DFT results

formula	space group	case	method	result
orthorhombic K2 O2 Sn1	P2_12_12_1	for T = 300 K	r²SCAN	a-axis lattice thermal conductivity 1.3 W/mK; lattice thermal conductivity along the b axis 1.2 W/mK; lattice thermal conductivity along the c axis 0.79 W/mK
monoclinic Mn1 P2 Rb2 S6	P2_1/c	for T = 300 K	r2SCAN+rVV10	lattice heat conductivity 0.61 W/mK; lattice thermal conductivity κl in the absence of isotopic disorder 0.62 W/mK; κL at 100 nm grain size 0.55 W/mK; lattice component of thermal diffusivity 0.43 mm²/s; CV per unit volume 1.44 MJ/(m³ K); heat-capacity-weighted anharmonic phonon linewidth as a percentage of frequency 6.0
trigonal O2 Se1 Sr2 Te1 Zn2	P3m1	for T = 300 K	r²SCAN	lattice heat conductivity 4.0 W/mK; lattice thermal conductivity κl in the absence of isotopic disorder 4.1 W/mK; κL at 100 nm grain size 2.9 W/mK; lattice component of thermal diffusivity 2.3 mm²/s; CV per unit volume 1.71 MJ/(m³ K); heat-capacity-weighted anharmonic phonon linewidth as a percentage of frequency 1.5
Sr2Cu(BO3)2	P21/c	at 600 K	r²SCAN	lattice heat conductivity 1.9 W/mK; lattice thermal conductivity κl in the absence of isotopic disorder 2.0 W/mK; κL at 100 nm grain size 1.6 W/mK; lattice component of thermal diffusivity 0.66 mm²/s; CV per unit volume 2.92 MJ/(m³ K); heat-capacity-weighted anharmonic phonon linewidth as a percentage of frequency 5.1